Computed values

crystal & case & theory & remark & result \\
\hline
cubic (zinc blende) Al0.75Sc0.25N with 4.17% cation substitution by Ca and 4.17% anion substitution by O & zero stress, one Al34Sc12Ca2N46O2 special quasirandom structure (SQS) & DFT (PBEsol) & not checked against measurements & a-axis length 4.523 angstrom \\
polar orthorhombic (Pca21) HfO2 with Mg on 3.12% of the cation sites, compensating vacancies on 1.56% of the O sites and uncompensated vacancies on 1.56% of the O sites & stress-free, one quasi-random Hf31MgO62 cell & DFT (LDA) & not checked against measurements & a-axis length 5.169 angstrom; lattice constant b 4.970 angstrom; unit-cell parameter c 5.001 angstrom \\